Simulation summary

Q: What does r²SCAN+rVV10 give for trigonal Ba2CoRhN2 (P-3m1)?
A: The calculated band gap is 0.42 eV.

Q: What does G0W0 with spin-orbit coupling give for orthorhombic RbOCN (Pbcm)?
A: The calculated band gap is 8.23 eV.

Task: estimate the HSE06 hybrid DFT result for monoclinic Hf2NbO6Br (Pm).
Answer: calculated band gap 1.87 eV

Q: What does HSE06 hybrid DFT give for hexagonal CsRbLu2O4 (P-6m2)?
A: The calculated band gap is 4.31 eV.

Q: What does r2SCAN meta-GGA give for trigonal La2Cd3As4 (P3m1)?
A: The calculated band gap is 0.28 eV.

Q: What does r²SCAN0 give for RbTlCa2F6 (Fm-3m)?
A: The calculated band gap is 7.73 eV.

In experiments on Y2MgS4 (phase not stated), the band gap is 2.38 eV (monoclinic).
Q: What does r2SCAN meta-GGA give for orthorhombic Y2MgS4 (Cmc21)?
A: The calculated band gap is 1.63 eV.

Q: What does r2SCAN meta-GGA give for Sr4Co2Ti2O11 (I4/mmm)?
A: The calculated band gap is 0.40 eV.

Q: What does HSE06 hybrid DFT give for Na2CuAlAs2 (Pccm)?
A: The calculated band gap is 1.34 eV.

Q: What does HSE06 hybrid DFT give for rhombohedral BiGaO3 (R3c)?
A: The calculated band gap is 4.26 eV.

Q: What does G0W0 with spin-orbit coupling give for elpasolite Cs2NaLuBr6 (Fm-3m)?
A: The calculated band gap is 7.12 eV.

Task: estimate the r²SCAN+D4 result for triclinic P4O7 (P-1).
Answer: calculated band gap 4.27 eV